Calculated properties

Crystal; Case; Theory; Remark; Gain ΔNs in sphere-integrated s-state occupation, referenced to the same atom in the defect-free system
InGaZnO4 (amorphous, low density, 4.75 g/cm³); "In atom (with a share of the trapped electrons; neighbours O at 2.17, 2.30 and 2.51 Å; nearest metal Zn at 3.14 Å; 3.22 Å from the defect) at an O vacancy holding one H (charge -1; as H on metal; the missing O was bonded to 2 In, 1 Ga and 1 Zn; nearest metals Zn at 2.1 Å, Ga at 2.2 Å, In at 2.6 Å, Ga at 3.2 Å and In at 3.2 Å)"; r²SCAN; "a learned potential made the glass; it may ionize in a larger cell; metals trap two of the electrons, and in HSE06 such forms are almost never as stable as charge +1; includes a lasting rearrangement of the glass"; 0.34